compound & symmetry & method & result \\
\hline
Ca3Ge5 & P-62m & r2SCAN meta-GGA & electric field gradient V_zz at Ca -0.76 ×10²¹ V/m²; η_Q(Ca) 0.61; magnitude of e²qQ/h at the Ca site 0.748 MHz; highest pure quadrupole resonance frequency of calcium 0.154 MHz \\
Pu₆P₅Cl & C2/m, monoclinic & r2SCAN meta-GGA & electric field gradient V_zz at Cl 0.21 ×10²¹ V/m²; η_Q(Cl) 0.83; magnitude of e²qQ/h at the Cl site 0.409 MHz; highest pure quadrupole resonance frequency of chlorine 0.227 MHz \\
Co₂Mn & C2/m, monoclinic & r2SCAN meta-GGA & electric field gradient V_zz at Mn 1.07 ×10²¹ V/m²; η_Q(Mn) 0.10; magnitude of e²qQ/h at the Mn site 8.56 MHz; highest pure quadrupole resonance frequency of manganese 2.56 MHz \\
BaCuSe₂O₆ & P2₁/c, monoclinic & r2SCAN+U & electric field gradient V_zz at Ba -6.16 ×10²¹ V/m²; η_Q(Ba) 0.39; magnitude of e²qQ/h at the Ba site 35.1 MHz; highest pure quadrupole resonance frequency of barium 18.0 MHz; electric field gradient V_zz at Cu -14.9 ×10²¹ V/m²; η_Q(Cu) 0.10 \\